Calculated properties

formula & symmetry & system & method & remark & result \\
\hline
Zr6NbMoC8 & C2/m, no. 12 & phosphorus on the carbon site (site 2 of 4), 1-in-24 replacement & DFT-HSE06 & doubtful: the cells may differ in a second way, such as a distortion that only some of them made, so their differences needn't come from the stated change & density of states within about 0.4 eV of the Fermi level 0.149 states/eV per atom \\
Au4Ag2Sn3 & C2/m, no. 12 & - & DFT-r2SCAN & - & density of states within about 0.4 eV of the Fermi level 0.299 states/eV per atom \\
L12 Pt3Ag & Pm-3m, no. 221 & lead on the silver site, 12.5% Pb substitution & DFT-r2SCAN & - & density of states within about 0.4 eV of the Fermi level 0.821 states/eV per atom \\
Hf2VCN2 & P3m1, no. 156 & tantalum on the hafnium site (next to 6 N), 1-in-8 replacement & r2SCAN+SOC & doubtful: the cells may differ in a second way, such as a distortion that only some of them made, so their differences needn't come from the stated change & density of states within about 0.4 eV of the Fermi level 0.358 states/eV per atom \\
Nb2PtNi & P4/mmm, no. 123 & neutral platinum-site vacancy, simulation box of 32 atoms & DFT-r2SCAN & - & density of states within about 0.4 eV of the Fermi level 0.775 states/eV per atom \\
ZrV3Ni8Ga4 & Pm-3m, no. 221 & - & MGGAC & - & density of states within about 0.4 eV of the Fermi level 0.730 states/eV per atom \\
TiV2Mn & Immm & neutral Mn vacancy, 36-atom cell & r2SCAN+rVV10 & - & density of states within about 0.4 eV of the Fermi level 1.010 states/eV per atom \\
TaSi2C3 & Cm, no. 8 & neutral tantalum-on-silicon antisite (site 3 of 4), simulation box of 36 atoms & OFR2 & - & density of states within about 0.4 eV of the Fermi level 0.244 states/eV per atom \\
RuIr3 & P6_3/mmc, no. 194 & cobalt on the iridium site, 1-in-18 replacement & TM & - & density of states within about 0.4 eV of the Fermi level 1.093 states/eV per atom; spin polarisation near the Fermi level 1.21 %; net spin moment of the cell 2.461 μB; largest spin moment on one atom 1.676 μB \\
Sr3Pd7Al2 & C2/m, no. 12 & neutral aluminum-on-strontium antisite (16-fold site), simulation box of 36 atoms & DFT-HSE06 & - & density of states within about 0.4 eV of the Fermi level 0.315 states/eV per atom \\
Sr2PtNSb & P4/mmm, no. 123 & neutral nitrogen-site vacancy, simulation box of 30 atoms & r2SCAN+SOC & - & density of states within about 0.4 eV of the Fermi level 0.349 states/eV per atom \\
Ti2PtCuAl2 & P-6m2, no. 187 & hafnium on the titanium site, 1-in-16 replacement & HSEsol & doubtful: the cells may differ in a second way, such as a distortion that only some of them made, so their differences needn't come from the stated change & density of states within about 0.4 eV of the Fermi level 0.417 states/eV per atom \\
Ta5NbN3 & R3 & - & DFT-HSE06 & - & density of states within about 0.4 eV of the Fermi level 0.345 states/eV per atom \\
Cu4In5Sn3 & I-42m & - & DFT-PBEsol & - & density of states within about 0.4 eV of the Fermi level 0.342 states/eV per atom \\
LaRu2SiAs & I4mm, no. 107 & neutral arsenic-site vacancy, simulation box of 25 atoms & DFT-HSE06 & - & density of states within about 0.4 eV of the Fermi level 0.413 states/eV per atom \\
hexagonal MnCoGe & - & gold on the manganese site, 1-in-12 replacement & r2SCAN+rVV10 & - & density of states within about 0.4 eV of the Fermi level 0.494 states/eV per atom; spin polarisation near the Fermi level -15.18 %; net spin moment of the cell 48.19 μB; largest spin moment on one atom 3.671 μB \\
Ba2Ga3Si & P-6m2, no. 187 & copper on the silicon site, 1-in-4 replacement & DFT-HSE06 & - & density of states within about 0.4 eV of the Fermi level 0.463 states/eV per atom \\
Ti2VMo5N4 & Pmm2, no. 25 & neutral nitrogen-site vacancy (next to 5 Mo and 1 V), simulation box of 24 atoms & DFT-HSE06 & - & density of states within about 0.4 eV of the Fermi level 0.403 states/eV per atom \\
Sr2PtZn3Ga4 & P-4m2, no. 115 & neutral zinc-site vacancy (4-fold site), simulation box of 30 atoms & DFT-PBEsol & - & density of states within about 0.4 eV of the Fermi level 0.460 states/eV per atom \\
BaPt4Pd8 & C2/m & - & DFT (LDA) & - & density of states within about 0.4 eV of the Fermi level 1.268 states/eV per atom \\
LaY14Zr & P4/mmm & neutral Y vacancy (site 5 of 5), 32-atom cell & DFT-HSE06 & - & density of states within about 0.4 eV of the Fermi level 1.311 states/eV per atom \\
Co3NiSi8 & P4/mmm & Fe substituting for Co (site 1 of 2), 1 in 12 & DFT (LDA) & - & density of states within about 0.4 eV of the Fermi level 0.317 states/eV per atom \\
Ba3Zn2Ge2 & Immm, no. 71 & - & DFT-r2SCAN & - & density of states within about 0.4 eV of the Fermi level 0.521 states/eV per atom \\
WSnS2Se2 & - & tellurium on the selenium site (2-fold site) in a sheet, 12.5% Te substitution & DFT-HSE06 & doubtful & density of states within about 0.4 eV of the Fermi level 0.235 states/eV per atom \\